DFT results

Crystal	Space group	System	Functional	Remark	Result
ferroelectric LiNbO3	R3c	Mo substituting for Nb, 1 in 8	GGA-PBEsol	-	net spin moment of the cell 0.999 μB
gallium aluminum antimonide GaAl$_{2}$Sb$_{3}$	Imm2	(010) slab, 19.8 Å slab	MACE-MPA-0 (machine-learned potential)	-	surface energy 0.53 J/m²
MgZnO2	P4/mmm	neutral F interstitial, 32-atom cell, from the pure elements	r²SCAN	doubtful: it includes the strain energy of another functional's geometry	formation energy 1.80 eV
titanium iridium oxide TiIrO$_{4}$	P2$_{1}$/c	-	GGA-PBEsol	-	lattice constant a 5.525 Å; lattice constant b 4.614 Å; lattice constant c 5.457 Å; density 7.999 g/cm³; mean distance to the nearest neighbour 1.943 Å; β of the conventional cell 114.8 °
PtCu$_{2}$Al$_{2}$ intermetallic	-	(001) slab, ~13 Å thick ({110} of the parent tetragonal lattice), outermost Cu replaced by Co	PBE+rVV10L	-	work function 4.27 eV
Pd$_{2}$Pt$_{2}$GeSi	Cm	-	GGA-PBEsol	-	lattice constant a 7.192 Å; lattice constant b 3.953 Å; lattice constant c 13.35 Å
BiAgAsI	R3m	-	PBE+D3(BJ)	doubtful: the gap is so narrow that the bands may be crossed or inverted	calculated band gap 0.05 eV
VC	P-6m2	-	GGA-PBE	-	density of states within about 0.2 eV of the Fermi level 0.912 states/eV per atom; mean Fermi velocity 2.522 10⁵ m/s; spin polarisation near the Fermi level -9.10 %; largest spin moment on one atom 0.388 μB
Ge2N2O	Cmc21	neutral Ge vacancy, 30-atom cell, from the pure elements	MACE-MPA-0 (machine-learned potential)	-	formation energy 8.57 eV
ZrTiS$_{3}$Se	P3m1	In$_{Zr}$ defect, on 1 of 4 sublattice sites	PET-OMat-S (machine-learned potential)	doubtful: it includes the strain energy of another functional's geometry	substitution energy 4.47 eV
Y$_{2}$Ca$_{2}$CAs$_{2}$	P$\bar{6}$m2	-	PET-OMat-S (machine-learned potential)	-	bulk modulus 57 GPa
Mn$_{2}$SbBi (11$\bar{2}$0) surface	P$\bar{6}$m2	4.2 Å slab	GGA-PBE	-	magnetic moment 1.62 μB per atom